Simulation summary

tetragonal YbBi<sub>2</sub>O<sub>4</sub>I (No. 123), neutral iodine on the ytterbium site, 32-atom cell / PBEsol / electronic DOS in a window of about ±0.4 eV centered on the Fermi energy: 1.752 states/eV per atom
tetragonal Ca<sub>2</sub>Pt<sub>4</sub>CuGe<sub>3</sub> (No. 115), neutral calcium vacancy defect, 30-atom cell / r²SCAN+SOC / electronic DOS in a window of about ±0.4 eV centered on the Fermi energy: 0.465 states/eV per atom
cubic ZnIn<sub>2</sub> (No. 225), neutral zinc on the indium site, 24-atom cell / LDA (remark: doubtful) / electronic DOS in a window of about ±0.4 eV centered on the Fermi energy: 0.348 states/eV per atom
hexagonal SrCu<sub>2</sub>Al<sub>3</sub> (No. 191) / PBEsol+D3(BJ) (remark: doubtful) / electronic DOS in a window of about ±0.4 eV centered on the Fermi energy: 0.336 states/eV per atom
monoclinic YIn<sub>2</sub>SnSe<sub>4</sub> (No. 10) / HISS / electronic DOS in a window of about ±0.4 eV centered on the Fermi energy: 0.247 states/eV per atom
cubic Ti<sub>4</sub>Ir<sub>7</sub>Si<sub>6</sub> (No. 229), titanium-site magnesium, 1 in 8 / r2SCAN / electronic DOS in a window of about ±0.4 eV centered on the Fermi energy: 0.296 states/eV per atom
rhombohedral Pt<sub>2</sub>Te<sub>3</sub> (No. 166), platinum-site antimony (next to 3 Pt and 3 Te), 1 in 16 / mBEEF / electronic DOS in a window of about ±0.4 eV centered on the Fermi energy: 0.375 states/eV per atom
HfV6Ga6 (Immm) / PBEsol / electronic DOS in a window of about ±0.4 eV centered on the Fermi energy: 0.841 states/eV per atom
Sb4Se3 (C2/m), Cl substituting for Se (site 3 of 3), 1 in 18 / TM / electronic DOS in a window of about ±0.4 eV centered on the Fermi energy: 0.222 states/eV per atom
tetragonal Ba<sub>2</sub>MgAg<sub>7</sub> (No. 115) / HISS / electronic DOS in a window of about ±0.4 eV centered on the Fermi energy: 0.346 states/eV per atom
InGa5N5As (Cm), neutral N vacancy (site 4 of 5), 36-atom cell / PBEsol / electronic DOS in a window of about ±0.4 eV centered on the Fermi energy: 0.116 states/eV per atom
tetragonal CaY<sub>2</sub>Pd (No. 123) / optB88-vdW / electronic DOS in a window of about ±0.4 eV centered on the Fermi energy: 1.175 states/eV per atom
tetragonal La<sub>9</sub>Ru<sub>4</sub>In<sub>5</sub> (No. 139) / HSE06 / electronic DOS in a window of about ±0.4 eV centered on the Fermi energy: 0.535 states/eV per atom
Sc8As3Te3Se (R-3m) / r²SCAN+SOC / electronic DOS in a window of about ±0.4 eV centered on the Fermi energy: 0.518 states/eV per atom
tetragonal Mn<sub>2</sub>Fe<sub>3</sub>Ni<sub>3</sub> (No. 99), neutral nickel vacancy defect (next to 4 Fe, 4 Mn and 4 Ni), 32-atom cell / r2SCAN / electronic DOS in a window of about ±0.4 eV centered on the Fermi energy: 0.664 states/eV per atom / near-E<sub>F</sub> spin polarization: -52.97 % / net spin magnetic moment per cell: 71.21 Bohr magnetons / largest local magnetic moment (spin contribution): 3.729 Bohr magnetons
Ti8C5 (R-3m), Zn substituting for Ti (3-fold site), 1 in 16 / BEEF-vdW / electronic DOS in a window of about ±0.4 eV centered on the Fermi energy: 0.538 states/eV per atom